According to HSE06 on r2SCAN geometries, a Zn atom (bonded to 4 O at 1.90 to 2.05 Å) in amorphous oxide with a metal composition of In:Ga:Zn = 2:1:2 (no defects, quench #7) (remark: such values missed their lab check; a learned potential made the glass; the sign means little, as η is near 1) has a ⁶⁷Zn quadrupolar coupling constant C_Q of -20.3 MHz.
According to RPBE//rev-vdW-DF2, the dissociation of adsorbed NiCl$_{2}$ into adsorbed NiCl and Cl on CH$_{3}$CH(CH$_{2}$)CH$_{3}$-precovered Al/Ni-terminated NiAl(110) (3.2 CH$_{3}$CH(CH$_{2}$)CH$_{3}$/nm²) (simulation cell of 0.94 nm² in the surface plane) (remark: it may split as it lands) has a forward barrier E$_{a}$,fwd, referenced to the adsorbed reactant of 0.30 eV.
At the B3LYP-D4/C-PCM level, the intermediate state in In-O bond cleavage by HCl(aq) in In$_{2}$O$_{3}$ modeled as the cluster In(OH)F(H$_{2}$O)-OIn(OH)$_{2}$(H$_{2}$O) (3 further explicit waters, etchant at 1 mol/L, its parts already together, a path on which the metal first binds the new group; at this point: with the bond whole and a new group other than water on the metal) shows an angle between the newly formed bond and the leaving-group bond of 171 degrees.
At the rev-vdW-DF2 level, an ordered monolayer of the thiol C7H8S (R-SH → RS* + ½ H2, R = benzyl) on bare Mo(110) (3.58 molecules per nm², 1 per cell) (remark: this kind of calculation missed its lab check) shows a ML thickness (top atom of uncoated substrate to top atom of film, leaving out H) of 6.1 Å.
According to DD-PBE0 on HSE06 geometries, the complex formed by B at a substitutional site and Be at a substitutional site in C [No. 227] (spin-1/2 center with charge 0, near-Cs symmetry) (remark: probably depends on the cell's size) has a total spin population on the B atoms of 0.00 electrons, a total spin population on the Be atoms of 0.08 electrons and a total spin population on the C atoms of 0.92 electrons.
At the DD-r2SCAN level, the complex formed by C at a substitutional site and C at a substitutional site in diamond-cubic Ge (M$_{tot}$ = 1 μ_B at q = -1, M$_{tot}$ = 0 μ_B at q = -2) (remark: the spin is unsure; the pair isn't bound at some charges; such values missed their lab check) shows a reorganization energy in charge state -1, from the optimized geometry of charge state -2 of 0.11 eV, a Huang–Rhys S of the final charge state -1 after a vertical transition at the geometry of charge state -2 of 5.2, a ħΩ (charge -1, -1/-2 configuration coordinate) of 21 meV, a reorganization energy in charge state -2, from the optimized geometry of charge state -1 of 0.12 eV, a Huang–Rhys S of the final charge state -2 after a vertical transition at the geometry of charge state -1 of 5.4 and a ħΩ (charge -2, -1/-2 configuration coordinate) of 23 meV.
At the RPBE on rescaled r2SCAN geometries level, the O-O pair (interstitial O) in W [Im-3m] (108-site supercell) (remark: not checked against measurements; the interaction reaches far, so further shells and periodic images may matter; only an order of magnitude, with no vibrational entropy) shows a base-10 logarithm of the mass-action constant for pair formation at 100 °C (dilute solution, concentrations per host atom) of 16.9 and a base-10 logarithm of the mass-action constant for pair formation at 400 °C (dilute solution, concentrations per host atom) of 9.3.
At the HSE06 on r2SCAN geometries level, InGaZnO4 (R3m) with Y on 11.1% of the In sites (1.4×10²¹ cm⁻³) (crystal with Ga and Zn in separate layers, periodic array of neutral dopants, at the undoped r2SCAN lattice, no spin-orbit coupling) (remark: not checked against measurements) shows a cell volume times rms matrix element of the dopant potential between conduction states separated by 0.73 Å⁻¹ and lying 1.51 eV from the band edge of 28 eV Å³.
At the rev-vdW-DF2 level, HCOOH/Ru(0001) precovered with dmpd at a density of 1.3 nm⁻² (1.59 nm² cell, dmpd: 2,4-dimethylpentadienyl) shows a shortest O–Ru bond length between adsorbate and surface of 2.18 Å, a longest O–C bond in the adsorbed species of 1.31 Å, a d_C–H of the adsorbed species of 1.10 Å and a d_O–H of the adsorbed species of 1.04 Å.
According to HSE06 on r2SCAN geometries, an O atom (bonded to 4 In; 3.23 Å from the defect) at an O vacancy holding two H (charge 0; as two H on metals; the missing O was bonded to 2 Ga and 1 Zn; nearest metals Ga at 1.6 Å, Ga at 2.1 Å, Zn at 2.1 Å, Ga at 3.2 Å and In at 3.5 Å) in amorphous oxide with a metal composition of In:Ga:Zn = 10:1:1 (remark: such values missed their lab check; a learned potential made the glass; includes a lasting rearrangement of the glass) has a ¹⁷O quadrupolar coupling constant C_Q of -2.12 MHz.
According to LAK on r2SCAN geometries, a Ga atom (bonded to 4 O; 3.74 Å from the defect) at an O vacancy holding one H (charge +1; as H on metal; the missing O was bonded to 2 Ga and 1 Zn; nearest metals Ga at 1.6 Å, Zn at 1.9 Å, Ga at 2.1 Å, Zn at 3.4 Å and Zn at 3.7 Å) in amorphous Ga-Zn mixed oxide with a molar Ga-to-Zn ratio of 2:1 (remark: such values missed their lab check; a learned potential made the glass) has a C_Q(⁷¹Ga) of 13.0 MHz.
According to r2SCAN on HSE06 geometries, the complex formed by a substitutional Sc impurity at the Zr site and a substitutional Ti impurity at the Zr site in monoclinic ZrO$_{2}$ (charge 0, spin 1/2, about C1 symmetry, nucleus: Zr with 7 O at 2.06 to 2.26 Å, 2.26 Å from the atom with the most spin) (remark: a lower, rearranged state exists) has a ⁹¹Zr quadrupole coupling constant C$_{Q}$ of -31.9 MHz and a spin density integrated over the atom's Voronoi cell of -0.013 electrons.
According to r2SCAN meta-GGA, BP (F-43m) with Sn on 3.12% of the B sites (1.3×10²¹ cm⁻³) (periodic array of neutral dopants, at the undoped r2SCAN lattice, no spin-orbit coupling) (remark: the same calculation in HSE06 missed its lab check) has a Fermi level position above the VBM of 1.545 eV, a conduction-electron optical mass m$_{opt}$ of 0.417 mₑ and a bare plasma energy of 2.10 eV.
According to r2SCAN meta-GGA, the bound Cl–vacancy pair, with the vacancy on the C site, in C1 Mo2 [No. 60] (remark: not checked against measurements; the lowest interstitial has a host atom off its site, which may take a high barrier to reach; in the undisturbed crystal it would dissolve less, bind to vacancies more strongly and perhaps move faster) has a base-10 logarithm of the number of vacancies per host atom needed to bind half of the chlorine atoms at 100 °C of -19.9, a base-10 logarithm of the number of vacancies per host atom needed to bind half of the chlorine atoms at 400 °C of -11.1 and a base-10 logarithm of the number of vacancies per host atom needed to bind half of the chlorine atoms at 800 °C of -7.0.
At the HSE06 hybrid DFT level, the complex formed by a substitutional C impurity at the B site and a missing B atom in zinc blende BN (charge -1, spin 1/2, about Cs symmetry, nucleus: N with 4 B at 1.56 to 1.59 Å, 2.44 Å from the atom with the most spin, mean of 2 alike) shows a ¹⁴N A-tensor eigenvalue of smallest magnitude of 5.51 MHz, a ¹⁴N HFC principal value A$_{ii}$ (second largest in magnitude) of 5.58 MHz, a largest-magnitude principal component of the nitrogen-14 hyperfine interaction of 13.3 MHz and a part of the ¹⁴N hyperfine constant a$_{iso}$ due to core-electron spin polarization of -2.33 MHz.
According to ωB97X-D3(BJ), the transition state of the gas-phase protolysis Ru(CH3)Cp(CO)2 + HBr → RuCpBr(CO)2 + CH4 (step 2 of the 2-step path with 2S+1 = 1) has an imaginary-mode wavenumber (magnitude) of 74 cm⁻¹, a ruthenium–hydrogen interatomic distance for the additional bond joining the reactants of 2.01 Å, a MBO(Ru–H) for the additional bond between reactants 1 and 2 of 0.15, a carbon–bromine interatomic distance for the additional bond joining the reactants of 2.64 Å, a MBO(C–Br) for the additional bond between reactants 1 and 2 of 0.25 and a total Hirshfeld charge of the reactant 1 fragment of 0.49 e.
According to r2SCAN with half a core hole, an O atom (of a hydroxyl; neighbours Ga at 2.04 Å (which has 5 O), In at 2.22 Å (6 O), In at 2.41 Å (6 O); H at 0.972 Å; 0.97 Å from the defect) at interstitial H (charge +1; as a hydroxyl; nearest metals Ga at 2.5 Å, In at 2.6 Å, In at 2.8 Å, In at 3.1 Å and In at 3.3 Å) in amorphous oxide with a metal composition of In:Ga:Zn = 3:2:1 (remark: such values missed their lab check; a learned potential made the glass) has an O K-edge XAS onset shift vs. the same atom in the defect-free structure of 2.41 eV and a ΔE$_{centroid}$ (O K-edge XAS, relative to the same atom without the defect) of 1.26 eV.
At the r2SCAN+rVV10 level, a single Na adatom on Si(100)-(2×1), with one OH and one H on each dimer, and every OH on the same side of the row (remark: this method missed its lab check on barriers; may depend on the cell and k-mesh) shows a surface migration energy by the hopping mechanism, easiest direction of 0.412 eV and an adatom migration barrier for hopping in the second most favorable direction of 0.902 eV.
According to harmonic transition-state theory on optB88-vdW//rev-vdW-DF2, the reaction Al(CH3CH(CH2)CH3)2Cl* → Al(CH3CH(CH2)CH3)Cl* + CH3CH(CH2)CH3* on Al/Cu-terminated θ-CuAl2(101) (remark: the same calculation in rev-vdW-DF2 missed its lab check on barriers) has a decadic logarithm of the forward rate coefficient in s⁻¹ at 200 °C of 8.0, a decadic logarithm of the forward rate coefficient in s⁻¹ at 300 °C of 8.8, a decadic logarithm of the forward rate coefficient in s⁻¹ at 400 °C of 9.3, a log10 of the backward rate constant in site⁻¹ s⁻¹ at 300 °C and unit coverages of 8.3 and a log10 of the reaction probability per incident gas molecule at 300 °C of 0.0.
According to r2SCAN meta-GGA, a Ga atom (bonded to 4 O; to 5 O without the defect; 2.51 Å from the defect) at an O vacancy (charge 0; the missing O was bonded to 3 In and 1 Ga; nearest metals In at 1.7 Å, In at 2.3 Å, Ga at 2.5 Å, Ga at 2.8 Å and In at 2.8 Å) in amorphous oxide with a metal composition of In:Ga:Zn = 2:3:1 (remark: not checked against measurements; a learned potential made the glass; with the core hole its sign may differ) has an initial-state Ga 1s core-level shift (CLS) from the mean Ga binding energy in the defect-free film of 0.20 eV and an initial-state Ga 1s core-level shift (CLS) from the same atom's binding energy in the pristine structure of 0.28 eV.
According to optB86b-vdW, SnSSe over ZrS$_{2}$ (S, Sn and Se planes from the bottom up) under AbC AbC-to-AbC BcA sliding (site letters run upward, cations lowercase and anions uppercase, layers constrained to equal in-plane lattice constants) (remark: not checked against measurements; sensitive to the choice of valence shells) has an interlayer binding energy (AbC AbC stacking) of 21.04 meV Å⁻², a sliding barrier out of AbC AbC stacking of 26.07 meV per unit cell, a sliding barrier per area out of AbC AbC stacking of 2.199 meV Å⁻², a sliding energy barrier from AbC BcA stacking of 6.34 meV per unit cell and a peak interlayer shear stress out of AbC AbC stacking of 431 MPa.
At the r2SCAN meta-GGA level, Bi substituting for Mo in amorphous Mo$_{2}$C (average over sites) (remark: not checked against measurements; a learned potential made the glass) shows a substitutional defect formation energy (bulk Bi and bulk Mo reservoirs) of 2.95 eV.
According to r2SCAN meta-GGA, a Ga atom (bonded to 4 O at 1.82 to 1.87 Å) (the lower in coupling of 2 such) in amorphous Ga-Zn mixed oxide with a molar Ga-to-Zn ratio of 5:1 (no defects, quench #7) (remark: such values missed their lab check; a learned potential made the glass) has a C_Q(⁷¹Ga) of -10.8 MHz and an asymmetry parameter of the nuclear quadrupole interaction of 0.81.
At the r2SCAN+rVV10 level, the etch step *HfF + HF(g) → *HfF-F + H (on 1 O), where F is shared with Hf (HF splitting its H-F bond; once the site has reacted with 1 HF) on clean ($\bar{1}$11) facet of m-HfO$_{2}$ (lateral cell area of 1.31 nm²) shows a length of the newly formed Hf-F bond in the product of 2.26 Å.